Computed values

HSE06 run on Pb2CdSn2S5 in R-3m finished: average volume per atom = 24 Å³/atom
MACE-MPA-0 (machine-learned potential) run on Fe4CoBi4 in I4/m finished: average volume per atom = 20 Å³/atom